First-principles data

vdW-DF-cx run on NbSnS2Se2 (space group P-3m1) finished: density of states N(E) averaged over approximately EF ± 0.2 eV = 0.376 states/eV per atom
PET-OMat-S (machine-learned potential) run on LiZrPdAl (space group P-43m) finished: average volume per atom = 16 Å³/atom